DFT results

When ordered GaTe0.5Se0.5 [P63mc, no. 186] is calculated with r2SCAN+D3(BJ), the lowest zone-center optical phonon frequency (negative if imaginary) is 30.69 1/cm.

We ran DFT-r2SCAN on an ultrathin sheet of americium(III) oxybromide (in-plane ε_xx = ε_yy = +0.75%) and found that its lowest zone-center optical phonon frequency (negative if imaginary) is 61.62 1/cm.

When CaAuAs [P-6m2, no. 187] is calculated with DFT (LDA), the lowest zone-center optical phonon frequency (negative if imaginary) is -34.60 1/cm.

When FeIr2Zn [P4/mmm, no. 123] is calculated with SOGGA (remark: not the ground state), the lowest zone-center optical phonon frequency (negative if imaginary) is 99.37 1/cm.

We ran MACE-MPA-0 (machine-learned potential) on Co4IrNiAl2 [Cmmm, no. 65] and found that its lowest zone-center optical phonon frequency (negative if imaginary) is 26.07 1/cm.

When Hf2WV2Se10 [P-3m1, no. 164] is calculated with rVV10, the lowest zone-center optical phonon frequency (negative if imaginary) is 14.82 1/cm.

When ZrPdGe [P-6m2, no. 187] is calculated with PET-OMAD-S (machine-learned potential), the lowest zone-center optical phonon frequency (negative if imaginary) is 82.84 1/cm.

When Na5NpO6 [C2/m, no. 12] ((100) plane strained biaxially by +2.25%, remaining dimensions unchanged) is calculated with DFT-r2SCAN, the lowest zone-center optical phonon frequency (negative if imaginary) is 48.32 1/cm, the average high-frequency dielectric constant is 3.157 and the isotropically averaged refractive index n(λ → ∞) is 1.777.

When In4SnTe4 [Pa-3, no. 205] is calculated with DFT (LDA), the lowest zone-center optical phonon frequency (negative if imaginary) is 23.77 1/cm.

We ran PET-MAD-S 1.6+D3(BJ) (machine-learned potential) on ordered Cd0.8Mg0.2S [I-4m2, no. 119] and found that its lowest zone-center optical phonon frequency (negative if imaginary) is 40.76 1/cm.

When BeAg2GeTe4 [Ama2, no. 40] is calculated with PET-MAD-S 1.6 (machine-learned potential), the lowest zone-center optical phonon frequency (negative if imaginary) is 24.96 1/cm.

When Ti2Cr3 [I4/mmm] is calculated with SevenNet-0 (machine-learned potential), the lowest zone-center optical phonon frequency (negative if imaginary) is 95.16 1/cm.